Task: estimate the r2SCAN result for Cu2ZnSiSe2S2 (Fmm2) (remark: signs depend on the cell's orientation).
Answer: piezoelectric strain coefficient (d15) -0.4 pC/N, piezoelectric strain coefficient (d24) 1.8 pC/N, piezoelectric strain coefficient (d31) -0.6 pC/N, piezoelectric strain coefficient (d32) 0.4 pC/N and piezoelectric strain coefficient (d33) 1.6 pC/N

Q: What does r²SCAN+rVV10 and r²SCAN give for CuCdAlTe3 (No. 8) (remark: signs depend on the cell's orientation)?
A: The piezoelectric strain coefficient (d11) is 1.5 pC/N, the piezoelectric strain coefficient (d12) is -0.9 pC/N, the piezoelectric strain coefficient (d13) is -0.3 pC/N, the piezoelectric strain coefficient (d15) is -0.9 pC/N, the piezoelectric strain coefficient (d24) is 0.0 pC/N and the piezoelectric strain coefficient (d26) is -1.8 pC/N.

Task: estimate the r²SCAN+rVV10 and r²SCAN result for SnP2Se3S3 (No. 146) (remark: signs depend on the cell's orientation).
Answer: piezoelectric strain coefficient (d11) 0.1 pC/N, piezoelectric strain coefficient (d14) -9.9 pC/N, piezoelectric strain coefficient (d15) 2.3 pC/N, piezoelectric strain coefficient (d22) -1.3 pC/N, piezoelectric strain coefficient (d31) 0.6 pC/N and piezoelectric strain coefficient (d33) -2.3 pC/N

Q: What does r²SCAN+rVV10 and r²SCAN give for Ag2GeTeS2 (No. 44) (remark: signs depend on the cell's orientation)?
A: The piezoelectric strain coefficient (d15) is -6.2 pC/N, the piezoelectric strain coefficient (d24) is 16.0 pC/N, the piezoelectric strain coefficient (d31) is -7.6 pC/N, the piezoelectric strain coefficient (d32) is 5.7 pC/N and the piezoelectric strain coefficient (d33) is 3.3 pC/N.

Q: What does r²SCAN+rVV10 and r²SCAN give for Ag2SnTeS2 (No. 44) (remark: signs depend on the cell's orientation)?
A: The piezoelectric strain coefficient (d15) is -11.6 pC/N, the piezoelectric strain coefficient (d24) is 15.3 pC/N, the piezoelectric strain coefficient (d31) is -8.9 pC/N, the piezoelectric strain coefficient (d32) is 6.8 pC/N and the piezoelectric strain coefficient (d33) is 4.9 pC/N.

Task: estimate the r²SCAN+rVV10 and r²SCAN result for Ba2MgBi2 (No. 36) (remark: signs depend on the cell's orientation).
Answer: piezoelectric strain coefficient (d15) -2.0 pC/N, piezoelectric strain coefficient (d24) -18.6 pC/N, piezoelectric strain coefficient (d31) -3.3 pC/N, piezoelectric strain coefficient (d32) -17.6 pC/N and piezoelectric strain coefficient (d33) 26.2 pC/N

Q: What does r²SCAN and PBEsol+U give for CoGaCr4S8 (No. 216) (remark: signs depend on the cell's orientation)?
A: The piezoelectric strain coefficient (d14) is -4.0 pC/N.

Task: estimate the r²SCAN+rVV10 and r²SCAN result for InAlTe3 (Cc) (remark: signs depend on the cell's orientation).
Answer: piezoelectric strain coefficient (d31) 0.8 pC/N, piezoelectric strain coefficient (d32) 3.8 pC/N, piezoelectric strain coefficient (d33) -2.0 pC/N and piezoelectric strain coefficient (d35) 0.3 pC/N

Task: estimate the r2SCAN result for luzonite-type InGa3P4 (P-43m) (remark: signs depend on the cell's orientation).
Answer: piezoelectric strain coefficient (d14) -1.7 pC/N

Q: What does r²SCAN+rVV10 and r²SCAN give for ordered AlSb0.25As0.75 (No. 215) (remark: signs depend on the cell's orientation)?
A: The piezoelectric strain coefficient (d14) is 1.3 pC/N.

Task: estimate the r2SCAN result for Ga2GeO4 (No. 40) (remark: signs depend on the cell's orientation).
Answer: piezoelectric strain coefficient (d15) -0.1 pC/N, piezoelectric strain coefficient (d24) 40.4 pC/N, piezoelectric strain coefficient (d31) 1.4 pC/N, piezoelectric strain coefficient (d32) 9.7 pC/N and piezoelectric strain coefficient (d33) 1.2 pC/N

Q: What does r2SCAN give for Ba2Ag2TeSeF2 (No. 99) (remark: signs depend on the cell's orientation)?
A: The piezoelectric strain coefficient (d15) is 0.9 pC/N, the piezoelectric strain coefficient (d31) is -0.9 pC/N and the piezoelectric strain coefficient (d33) is 1.4 pC/N.